DFT results

NiLaO4 [No. 2] by HISS => magnetic moment 0.17 Bohr magnetons per atom
SnGe2 [No. 58] by r²SCAN+rVV10 => V/N 23.0 Å^3/atom